{"formula": "ordered Sn0.5Ge0.5Se1.5S0.5", "sg": "P1", "xc": "DFT-PBEsol", "formation energy [eV/atom]": -0.27}
{"formula": "ScNbSi2", "sg": "Pmn2_1", "xc": "DFT (LDA)", "remark": "doubtful: it includes the strain energy of another functional's geometry", "formation energy [eV/atom]": -0.80}
{"formula": "PdF4", "sg": "I41md", "xc": "DFT-PBE", "formation energy [eV/atom]": -1.23}
{"formula": "alpha-potassium hydrogen fluoride", "xc": "DFT (LDA)", "remark": "doubtful: it includes the strain energy of another functional's geometry", "formation energy [eV/atom]": -2.54, "experiment": "formation enthalpy = -221.72 kcal/mol, or -2.4037 eV/atom (α, 298 K)"}